Simulation summary

[HSE06] Sr2Rh3Sb4 (Fmmm), (001) surface plane, 6.6 Å thick film: work function φ = 3.73 eV